Calculated properties

Task: estimate the RPBE + transition-state theory with r2SCAN vibrations result for Al6Re [Cmcm] (0.2 at.% excess Re) (remark: the same calculation in r2SCAN missed its lab check on diffusion in compounds; a lower path may exist).
Answer: Arrhenius activation energy at 300 °C of the net-transport (not tracer) diffusivity of Al (along c) 1.23 eV, log10 of the net-transport (not tracer) diffusivity of Al in cm²/s at 100 °C (along c) -19.3, log10 of the net-transport (not tracer) diffusivity of Al in cm²/s at 300 °C (along c) -13.5 and log10 of the net-transport (not tracer) diffusivity of Al in cm²/s at 400 °C (along c) -11.9

Task: estimate the RPBE//rev-vdW-DF2 result for scission of surface-bound SiFN(CH3)2 into surface-bound N(CH3)2 and SiF on the Co/Si termination of CoSi2(110) (remark: not checked against measurements; the surface itself rearranges).
Answer: reaction energy (each species adsorbed separately) -0.79 eV

Task: estimate the r2SCAN+rVV10 result for a C atom (bonded to 3 H and Si; one of 2 alike) of intact adsorbed SiMe2(NMe2)2 on hydroxylated anatase TiO2(001) surface (4.7 terminal OH/nm²) (surface coverage 0.78 nm⁻²) (remark: the real surface's full reconstruction is left out; at best metastable, as a reacted form is lower).
Answer: bond length C-H 1.09 Å, bond length C-Si 1.85 Å and height above the adsorbate-free surface's top heavy atom 1.6 Å

Q: What does r2SCAN on r2SCAN+rVV10 geometries give for intact adsorbed C2H4 on adsorbate-free Pt (111) facet (surface coverage 0.94 nm⁻²)?
A: The work function with the adsorbate is 5.25 eV.

Task: estimate the HSE06 result for F-decorated O vacancy near the interface of amorphous HfO2 on amorphous SiO2 (within non-crystalline SiO2, 1.5 Å from interface no. 1) (remark: one site in one model; this method missed its lab check).
Answer: isotropic Hf-177 hyperfine coupling of the atom with the most spin (charge state 0) 319.4 MHz

Q: What does HSE06 on r2SCAN geometries give for an In atom (neighbours O at 2.04, 2.07 and 2.20 Å; nearest metal Ga at 3.03 Å; 1.58 Å from the defect) with the most spin in its sphere at an O vacancy with one H 3.2 Å away (charge 0; as H on metal; the missing O was bonded to 1 In and 2 Ga; the metals nearest to the vacant site are In at 1.6 Å, Ga at 2.0 Å, Ga at 2.7 Å, Ga at 3.5 Å and In at 3.7 Å) in a-InGaO (In:Ga = 1:1) (remark: a learned potential made the glass; this form is never the stable one in HSE06)?
A: The net s spin on the atom (in its PAW sphere) is 0.179 electrons, the net p spin on the atom (in its PAW sphere) is 0.113 electrons and the net d spin on the atom (in its PAW sphere) is -0.001 electrons.

Q: What does r2SCAN+rVV10 give for the band of the Si-O stretch of OH bonded to In and Si (one mode per cell) at the reacting site after the step In-O-H* + HfCl4 → In-O-HfCl3* + HCl (earlier: InMe3 binds at O-H and loses Me as CH4, then H2O replaces the grafted group's Me with OH, releasing CH4 (twice)) on α-cristobalite SiO2(101) with 4.9 single silanols per nm² (1.6 nm² cell) (remark: not checked against measurements; the product may have lower forms)?
A: The infrared intensity (per cell, field normal to the surface) is 77 km/mol.

Q: What does HSE06-D3(BJ)//r2SCAN+rVV10 give for the reaction BH3(g) → BH2* + H* (dissociative adsorption; BH2 goes to the Ge atom and H to the Sn atom) at neighbouring atoms of two dimers in one row (bare Ge and bare Sn) on clean Ge(001)-(2×1) (2.56 nm² slab cell) (remark: not checked against measurements)?
A: The reaction energy (from the separated reactants to the product) is -0.83 eV.

Q: What does PBEsol ΔSCF on HSE06 geometries give for a Si atom (bonded to 1 O at 1.70 Å and 2 Si at 2.42 to 2.43 Å; 0.0 Å from the defect's centre; 0.1 Å into the Si from the Si/SiO2 interface at the channel's lower face) at a Si dangling bond (backed by two Si and one O) (charge -1; 0.1 Å into the Si from the Si/SiO2 interface at the channel's lower face) in a stack of ZrO2/SiO2 (IL)/Si(001) (remark: atoms' shifts narrowly missed their lab check; one small model of the interface; the frozen core made Si's shifts 12% too large in test molecules)?
A: The core-level Si 2p binding-energy shift (relative to the same atom without the defect) is -1.37 eV, the initial-state part of the Si 2p shift (relative to the same atom without the defect) is -1.03 eV and the final-state (screening) part of the Si 2p shift (relative to the same atom without the defect) is -0.34 eV.

Task: estimate the ωB97M-V//ωB97X-D3(BJ) result for the gas-phase dissociative electron attachment e⁻ + RhCp(NCMe) → RhCp⁻ + MeCN (NCMe: acetonitrile) (remark: not checked against measurements).
Answer: thermochemical threshold energy at 0 K 0.81 eV

Q: What does RPBE//r2SCAN+rVV10 give for the reaction CoCp(CO)2 → Co(C5H5)(CO)* + CO* (dissociative adsorption) on bare Ti(0001) (1.19 nm² cell) (remark: not checked against measurements; its electronic state is in doubt; r2SCAN+rVV10's magnetism here may be an artefact)?
A: The reaction energy (from the separated reactants to the product) is -4.35 eV and the reaction energy (from the separated reactants to the product, at the best site found) is -5.00 eV.

Task: estimate the HISS result for interstitial H in the Si4O5N2/Si(001) interface region (position 0.0 Å into a-Si4O5N2 from interface 1, 1 Si nearest neighbours at charge +1, 1 Si nearest neighbours at charge -1, E_F at the top of the Si valence band, chemical potential set by H2 molecules) (remark: one site in one model; includes a wider rearrangement of the stack; its rebonding leaves an atom further out short of a bond; not checked against measurements).
Answer: formation energy (charge 0) 0.09 eV

Q: What does r2SCAN+rVV10 give for a single Ge adatom on Ge(100)-(2×1), with one H on each dimer atom?
A: The distance to the nearest Ge atom (at its lowest site) is 2.45 Å, the height above the clean surface's outermost atom (at its lowest site) is 0.12 Å, the Bader charge (at its lowest site) is 0.23 e and the magnitude of its Hirshfeld spin moment (at its lowest site) is 0.00 μB.

Q: What does HSE06 give for F on O's site next to La on Zr's site in HfZrO4 [Pc] (polar orthorhombic phase, Hf and Zr in alternate (001) planes, charge +1, spin 1/2, on the O site with 2 Hf and 1 Zr at a mean 2.11 Å, about C1 symmetry, nucleus: Zr with 7 O at 2.02 to 2.29 Å, 2.12 Å from the atom with the most spin) (remark: a lower, rearranged state exists; the isotropic part is numerically unsure by about 3 MHz; the isotropic part lacks core polarization)?
A: The isotropic ⁹¹Zr hyperfine coupling a is 15.7 MHz.

Task: estimate the PBEsol on HSE06 geometries result for F on O's site next to Li on Ga's site in β-Ga2O3 [C2/m] (charge +1, spin 1, on the Ga site with 4 O at a mean 1.84 Å and the O site with 3 Ga at a mean 1.91 Å, about Cs symmetry, nucleus: F with 1 Li at 1.88 Å and 2 Ga at 2.04 Å, part of the defect, 3.02 Å from the atom with the most spin) (remark: in a test radical the isotropic part was over 25% off the all-electron value).
Answer: isotropic ¹⁹F hyperfine coupling a -2.79 MHz and axial ¹⁹F hyperfine coupling b (A∥ = a + 2b) 3.27 MHz

Task: estimate the PBEsol ΔSCF on HSE06 geometries result for an O atom (bonded to 1 P at 1.70 Å and 2 Al at 1.93 to 1.94 Å; bonded to the added P; 0.9 Å into the amorphous Al2O3 from the interface) at P on In's site (charge 0; 0.4 Å into the InP from the interface) in a stack of In-terminated InP(001) capped with Al2O3 (remark: atoms' shifts narrowly missed their lab check; one small model of the interface; this charge may be bound only by the small cell).
Answer: core-level O 1s binding-energy shift (relative to the mean line inside the amorphous Al2O3 without the defect) 0.58 eV, initial-state part of the O 1s shift (relative to the mean line inside the amorphous Al2O3 without the defect) 1.40 eV and final-state (screening) part of the O 1s shift (relative to the mean line inside the amorphous Al2O3 without the defect) -0.82 eV

Task: estimate the ωB97M-V/SMD//B3LYP-D4 result for the second transition state in the aqueous cleavage of the Si-N bond of Si(NH2)3-NH2 (a cluster model of silicon nitride) by F⁻ (4 further explicit waters, etchant at 1 mol/L, associative path; at this point: H transfer).
Answer: Si-N Wiberg bond order (bond to the leaving group) 0.73, intrinsic atomic orbital charge on the central Si 1.76 e and intrinsic atomic orbital charge on the leaving N -1.00 e

Task: estimate the result of a mean-field microkinetic model on rev-vdW-DF2 (worse than guessing on published processes) for thermal ALD of Ir on Ir(211) from Ir(acac)3, then CH3OH (doses: 10 Pa for 2 s then 100 Pa for 10 s, with 5 s purges, acac: acetylacetonate) (remark: this model missed its lab check; every site acts as a step edge in the model; the model has no sink for the precursor's carbon, so any that stays limits growth; no growth of Ir, with solid C favoured; that may be false, as this functional puts deposition too far uphill).
Answer: net Ir growth per cycle (100 °C) 0.00 atoms/nm², net Ir growth per cycle (200 °C) 0.00 atoms/nm², net Ir growth per cycle (300 °C) 0.00 atoms/nm² and net Ir growth per cycle (400 °C) 0.00 atoms/nm²

Q: What does ωB97M-V/SMD//B3LYP-D4 give for the Ge-Ge bond-breaking step in germanium etching by aqueous F⁻ (cluster model Ge(GeH3)(OH)F-GeH3) (3 additional explicit water molecules, 1 M etchant, associative mechanism) (remark: this method missed its lab check; ωB97M-V's barriers for Ge and SiGe are far above those from measured etch rates)?
A: The Gibbs energy barrier at 25 °C (largest rise from the reactants or any minimum reached first) is 120.9 kJ/mol, the log10 of the Eyring rate per bond in s⁻¹ (25 °C, 1 mol/L of etchant) is -8.4 and the log10 of the second-order Eyring rate constant per bond in L mol⁻¹ s⁻¹ (25 °C, dilute limit) is -8.4.

Q: What does rev-vdW-DF2 give for NH2* on Al/Cu-terminated θ-CuAl2(101)?
A: The net Bader charge on the adsorbate is -0.69 e, the work function change on adsorption (one adsorbate per 1.41 nm²) is -0.31 eV and the highest harmonic wavenumber of the adsorbate is 3451 cm-1.

Q: What does r2SCAN+rVV10 give for the reaction AlMe2Cl → AlMeCl* + Me* (dissociative adsorption) on bare Si(100)-p(2×2) with asymmetric dimers (periodic cell with a 1.18 nm² cross section)?
A: The zero-point correction to the adsorption energy before reaction is 0.03 eV and the zero-point correction to the reaction energy (from the separated reactants to the product) is 0.07 eV.

Task: estimate the ωB97M-V//ωB97X-D3(BJ) result for the gas-phase reaction TaCl4F + HF → TaCl3F2 + HCl.
Answer: Eckart tunneling factor at the highest transition state (100 °C) 1, Eckart tunneling factor at the highest transition state (200 °C) 1, Eckart tunneling factor at the highest transition state (300 °C) 1 and Eckart tunneling factor at the highest transition state (400 °C) 1

Task: estimate the PBEsol result for SnSiSeTe in SnS-type monolayer form, Si and Se up, Sn and Te down (uniform polarization switching, lattice not relaxed along the path) (remark: not checked against measurements; the gap closes away from the polar form, so it's sensitive to the k-mesh).
Answer: switching barrier 247.52 meV per 4-atom cell

Task: estimate the RPBE//rev-vdW-DF2 result for the dissociation of adsorbed Al(CH3)3 into adsorbed Al(CH3)2 and CH3 on the Al/Rh-terminated RhAl(110) surface already bearing 7.9 CH3 per nm² (simulation cell of 1.01 nm² in the surface plane) (remark: the barrier may be too high, as the path starts above the reactants' lowest state; it binds differently on the clean surface; the clean surface's value is doubtful).
Answer: energy of the transition state less that on the clean surface, both relative to the gas 3.58 eV